rev-vdW-DF2 predicts that an ordered monolayer of the amine C4H11N (R-NH2 → RNH2*, R = butyl) on clean TiC(100) surface (5.36 molecules per square nanometre, with 1 in the computational cell) (remark: this kind of calculation missed its lab check; such tilts were far too large) has a tilt of the tails from the surface normal of 23 degrees.